Calculated properties

compound & space group & system & theory & remark & result \\
\hline
amorphous phase of In-Ga-Zn-O with 1:1:2 cation stoichiometry & - & Zn atom (bonded to 4 O; 3.07 Å from the defect) at interstitial H (charge +1; as a hydroxyl; nearest metals Zn at 2.4 Å, Zn at 2.6 Å, Zn at 2.8 Å, Ga at 2.9 Å and In at 3.0 Å) & LAK on r²SCAN geometries & such values missed their lab check; a learned potential made the glass; includes a lasting rearrangement of the glass & ⁶⁷Zn quadrupole coupling constant (C_Q) 20.2 MHz \\
single In adatom on 4H-SiC(0001), with one H on each top Si atom & - & - & PBEsol & the same calculation in r2SCAN+rVV10 missed its lab check on barriers & lowest hopping diffusion barrier 0.021 eV \\
perovskite BaTiO₃/BaSnO₃ (001) superlattice & - & 1 and 1 cation planes in turn, stress-free, space group Amm2, pseudocubic axes a ≤ b, single domain at 0 K and fixed strain & PBEsol & the same calculation in r2SCAN+rVV10 missed its lab check & directionally averaged static relative permittivity εr 26.5; static dielectric constant perpendicular to the layers 29.1; static dielectric constant along a 25.2; εb(0) 25.2; εc(0) 29.1 \\
antipolar Pbca-HfO₂ with 6.25% of the host cations replaced by magnesium and 12.5% by tantalum & - & zero stress, one Hf₂₆Ta₄Mg₂O₆₄ special quasirandom structure (SQS) & r²SCAN+rVV10 & not checked against measurements & shortest edge length of the pseudo-cubic unit cell 4.968 angstrom; middle pseudocubic lattice parameter 5.030 angstrom; longest pseudocubic lattice constant 5.197 angstrom \\
clean (100) surface of germanium with p(2×2) ordering of buckled dimers & - & C atom (bonded to O and 2 Co) of intact adsorbed dicobalt hexacarbonyl tert-butylacetylene, at a coverage of 0.78/nm² & r²SCAN ΔSCF on r²SCAN+rVV10 geometries & not checked against measurements; partly dissociated, with a bond stretched by over 18%; less sure, as electrons probably drifted into a level that the hole pulls down & core-level C 1s binding-energy shift (relative to C bonded to O and Co in gaseous CCTBA, a mean over 6 such atoms) -1.86 eV; final-state (screening) part of the C 1s shift (relative to C bonded to O and Co in gaseous CCTBA, a mean over 6 such atoms) -1.95 eV \\
clean Al(111) & - & ordered monolayer of the thiol C11H24S (R-SH → RS* + ½ H2, R = undecyl), 4.84 molecules per square nanometre, with 1 in the computational cell & BEEF-vdW on rev-vdW-DF2 geometries & not checked against measurements; a thicker slab binds a little more weakly & per-molecule reaction energy ΔEr (from the uncoated surface and gaseous reactant, ΔEr < 0 favorable) -1.55 eV \\
gaseous GaMe3(NHMe2) & - & name: (dimethylamine)trimethylgallium & binary-encounter-Bethe (BEB) theory on Hartree-Fock orbitals with an ωB97M-V threshold & this method missed its lab check & peak total electron-impact ionisation cross-section 20.4 Å² \\
amorphous phase of In-Ga-Zn-O with 2:3:1 cation stoichiometry & - & O atom (bonded to 2 In, 1 Ga and 1 Zn at 1.93 to 2.21 Å), defect-free, melt-quenched sample 3 & r2SCAN & such values missed their lab check; a learned potential made the glass & C_Q (e²qQ/h) of ¹⁷O 2.32 MHz; quadrupolar asymmetry 0.69 \\
InP (indium phosphide) & No. 216 & Se_P substitutional defect at a 30° Shockley partial with P core, Burgers vector 1/6⟨112⟩, line along ⟨110⟩, glide plane (111), core structure: glide set, with its core atoms paired along the line, one defect per 16.7 Å of line & r2SCAN & - & distance between selenium and its closest atom in the bulk, charge +1 2.73 angstrom; q_Löwdin(Se), bulk, defect charge +1 -0.18 e \\
ligand-exchange pathway from Ga(C₂H₅)₂F + Zn(C₂H₅)₂ to Ga(C₂H₅)₃ + Zn(C₂H₅)F in the gas phase & - & - & PW6B95-D3(BJ)//ωB97X-D3(BJ) & not checked against measurements & reaction enthalpy ΔHr (298 K) 15.7 kJ mol⁻¹ \\
ZrSi2 & Cmcm & free-standing 1.91 nm thick (110) film, 32 atomic layers, both faces Si-terminated and cut 0.37 Å above the next Si layer, 300 K, current along [001] & PBEsol + non-self-consistent spin-orbit coupling on rescaled r²SCAN geometries & not checked against measurements & conductance per unit width in the ballistic limit 5.60 G₀/nm; ballistic Landauer conductance per cross-sectional area G/A 0.229 ×10¹⁵ S/m²; ballistic conductance per unit area relative to bulk 0.608; electrical conductivity normalized to the bulk value for the same constant relaxation time 0.323 \\
zinc-blende gallium phosphide & - & Pt_Ga center & r2SCAN & - & platinum Bader net charge at a total defect charge of +1 -0.26 e; platinum Bader net charge at a total defect charge of 0 -0.31 e; platinum Bader net charge at a total defect charge of -2 -0.45 e; platinum Bader net charge at a total defect charge of -3 -0.57 e \\